Calculated properties

NaCP in Cc, no. 9 was studied in DFT (r2SCAN), where its mean electronic relative permittivity equals 3.402 and its long-wavelength refractive index (mean over directions) equals 1.844.
Within DFT (r2SCAN), MgHg₂Te₃ in Imm2, no. 44 (P = 6 GPa) (remark: without LO-TO splitting) is found to have a highest zone-center phonon of 306 cm⁻¹.